Computed values

ωB97M-V//ωB97X-D3(BJ) predicts that the gas-phase dissociation Mo(CO)2(CNMe) → Mo(CO)(CNMe) + CO (CNMe: methyl isocyanide) (remark: not checked against measurements; a ground state's spin is unsure) has a bond dissociation energy D_0 of 2.34 eV.